Simulation summary

K2Na2H4Se3S (Cm) was studied in mBJ, where its harmonic mean of the directional hole effective masses equals 1.418 m_0.
Pb2SSe2Sn (No. 156) was studied in LAK (remark: doubtful), where its harmonic mean of the directional hole effective masses equals 0.138 m_0.
Cd5HgS3Te3 (Pm) was studied in revPBE+D3(BJ), where its harmonic mean of the directional hole effective masses equals 0.165 m_0.
Hf3SSe7Zr (No. 8) was studied in PW91 (remark: doubtful: the gap is so narrow that the bands may be inverted), where its harmonic mean of the directional hole effective masses equals 0.295 m_0.